Compound; Space group; Method; Lowest optical phonon at the zone centre (negative if imaginary) [cm⁻¹]
ordered Na0.5Li0.5Se; P-6m2; SevenNet-l3i5 (machine-learned potential); 58.03